Ba3NpHf2O9 [P-3m1] by HSE06 hybrid DFT => calculated least direct gap 3.73 eV
Cd2UTcO8 [Cmmm] by HSE06 hybrid DFT => calculated least direct gap 1.99 eV
HfAg3LiTe4 [P-43m] by r²SCAN+rVV10 => calculated least direct gap 2.23 eV, calculated band gap with spin-orbit coupling 1.74 eV
NpSrK2Br8 [P2/m] by HSE06 hybrid DFT => calculated least direct gap 2.42 eV
Au3K7O2 [I4/mmm] by HSE06 hybrid DFT => calculated least direct gap 1.64 eV, calculated band gap with spin-orbit coupling 1.51 eV, calculated least direct gap with spin-orbit coupling 1.59 eV
Pm2NdCs3Te6 [C2/m] by HSE06 hybrid DFT (remark: 4f levels left out) => calculated least direct gap 2.43 eV, calculated band gap with spin-orbit coupling 1.58 eV, calculated least direct gap with spin-orbit coupling 2.30 eV
YAg2SbSe4 [P2/m] by r2SCAN meta-GGA => calculated least direct gap 0.84 eV, calculated band gap with spin-orbit coupling 0.14 eV
Cu2K2SeS [Amm2] by r²SCAN+rVV10 => calculated least direct gap 1.73 eV
Cs2NaAsF6 [Fm-3m] by HSE06 hybrid DFT => calculated least direct gap 6.10 eV, calculated band gap with spin-orbit coupling 5.89 eV, calculated least direct gap with spin-orbit coupling 6.07 eV
α-LiUO6As by HSE06 hybrid DFT => calculated least direct gap 4.55 eV, calculated band gap with spin-orbit coupling 4.28 eV, calculated least direct gap with spin-orbit coupling 4.28 eV
C20H16Cl2O4S2 [P-1] by HSE06 hybrid DFT => calculated least direct gap 4.22 eV, calculated band gap with spin-orbit coupling 4.13 eV
ZrCu2TeSeS [C2/m] by HSE06 hybrid DFT => calculated least direct gap 1.00 eV, calculated band gap with spin-orbit coupling 0.69 eV, calculated least direct gap with spin-orbit coupling 0.95 eV